A substitutional As impurity at the P site in BSi2P (No. 122) (site fraction 1/16) was studied in r2SCAN meta-GGA, where its substitution energy equals 0.50 eV.
Within DFT (PBEsol), a (10-10) film of KCoCl3 (about 12 Å thick (on the ordered crystal's own axes), with Rb for the outermost K) is found to have a work function of 4.43 eV.